formula & system & theory & nearest-neighbour O_ads–Rh_surf distance [Å] & O–H bond length in the adsorbate [Å] \\
\hline
OH on Cl-precovered Rh(211) (5.6 Cl/nm²) & 1.07 nm² cell & rev-vdW-DF2 & 2.02 & 0.98 \\